Calculated properties

GGA-PBEsol gives EuPd2Si2 (space group I4/mmm) a spin magnetic moment of Eu of 6.60 μB.

rev-vdW-DF2 gives EuVO4 (space group I41/amd) a spin magnetic moment of Eu of 6.01 μB.

DFT-LDA gives Eu3 S9 Sb4 (space group Pnma, no. 62) a spin magnetic moment of Eu of 6.66 μB.

GGA-PBEsol predicts that Eu1 Ge1 K2 Se5 (space group P2₁/c, no. 14) has a spin magnetic moment of Eu of 6.70 μB.

HSEsol predicts that rock-salt EuSe has a spin magnetic moment of Eu of 6.90 μB. In the lab, it shows an ordered moment of 6.96 μB (NaCl type, for Eu, extrapolated to 0 K).

r2SCAN+D4 predicts that Ba2 Eu1 O6 Sb1 (space group Fm3̄m, no. 225) has a spin magnetic moment of Eu of 5.89 μB.

rev-vdW-DF2 gives Eu2 O6 S1 (space group C2/c, no. 15) a spin magnetic moment of Eu of 6.04 μB and a spin magnetic moment of O of 0.25 μB.

vdW-DF3-opt2 gives Cd1 Eu1 Ge1 S4 (space group Ama2, no. 40) a spin magnetic moment of Eu of 6.73 μB.

GGA-PBE gives EuOs4Sb12 (space group Im-3) a spin magnetic moment of Eu of 6.81 μB and a spin magnetic moment of Os of 0.08 μB.

GGA-PBE predicts that Eu1 Se2 (space group I4/mcm, no. 140) has a spin magnetic moment of Eu of 6.71 μB.

r²SCAN predicts that Li2EuGeS4 (space group I-42m) has a spin magnetic moment of Eu of 6.85 μB.

BLYP predicts that rock-salt EuTe (space group Fm3̄m, no. 225) has a spin magnetic moment of Eu of 6.90 μB. Experimentally, it has an ordered moment of 6.94 μB (NaCl type, for Eu, extrapolated to 0 K).

r2SCAN0 predicts that rock-salt EuO has a spin magnetic moment of Eu of 6.81 μB. When it is measured, the ordered moment is 6.9 μB (rock salt, for Eu).

revPBE gives Eu1 Ir2 Si2 (space group I4/mmm, no. 139) a spin magnetic moment of Eu of 6.63 μB.

revPBE+D3 predicts that cubic EuTiO₃ has a spin magnetic moment of Eu of 6.63 μB.

r²SCAN predicts that Eu1 Ge1 K1 S4 (space group P2₁, no. 4) has a spin magnetic moment of Eu of 6.36 μB.

BLYP predicts that EuCdGeSe4 (space group Ama2) has a spin magnetic moment of Eu of 6.84 μB.

vdW-DF3-opt2 predicts that orthorhombic EuF₃ has a spin magnetic moment of Eu of 5.94 μB.

r2SCAN+D4 predicts that Eu1 K2 Se5 Si1 (space group P2₁/c, no. 14) has a spin magnetic moment of Eu of 6.84 μB.

r²SCAN predicts that fluorite EuF₂ has a spin magnetic moment of Eu of 6.78 μB.

revPBE gives EuAuSb (space group P63/mmc) a spin magnetic moment of Eu of 6.88 μB.

PBE+D3 gives Ba1 Eu2 O5 Zn1 (space group Pnma, no. 62) a spin magnetic moment of Eu of 6.02 μB.

PBE+D3 predicts that Eu1 Mn1 O3 (space group Pnma, no. 62) has a spin magnetic moment of Eu of 6.26 μB and a spin magnetic moment of Mn of 2.72 μB.

HSE predicts that skutterudite EuRu₄Sb₁₂ has a spin magnetic moment of Eu of 6.97 μB.